TASK predicts that Fe on Ga's site near the interface of SiO2 on the polar faces of GaN (3.2 Å into the GaN from interface 1, the Ga face, (0001), of GaN against SiO2) (remark: one site in one model) has a transition level above valence band of GaN (0/-1) of 2.57 eV.